We ran r2SCAN on r2SCAN+rVV10 geometries on the adsorbed product of the step O-H* + O-Hf(NMe2)3* → (O)2Hf(NMe2)2* + HNMe2 (earlier: Hf(NMe2)4 binds at O-H and loses NMe2 as HNMe2) on hydroxyl-covered monoclinic HfO$_{2}$(001) with a bridging OH density of 7.6 × 10¹⁴ cm⁻² (coverage = 0.95/nm2) (remark: the product may have lower forms) and found that its shift of the vacuum level by the adsorbate (relative to the adsorbate-free surface) is -0.65 eV.
We ran r2SCAN on r2SCAN+rVV10 geometries on intact adsorbed Hf(MeCp)2Me(OMe) on trimethylsilylated α-cristobalite SiO$_{2}$(101) (2.4 OSiMe3/nm², 2.4 OH/nm²) (coverage = 0.61/nm2) (remark: one of several forms of this termination) and found that its shift of the vacuum level by the adsorbate (relative to the adsorbate-free surface) is 0.17 eV.
When intact adsorbed TiI4 on adsorbate-free Si(100) with buckled Si-Si dimers in a p(2×2) arrangement (coverage = 0.85/nm2) is calculated with r2SCAN on r2SCAN+rVV10 geometries (remark: at best metastable, as a reacted form is lower), the shift of the vacuum level by the adsorbate (relative to the adsorbate-free surface) is 0.04 eV.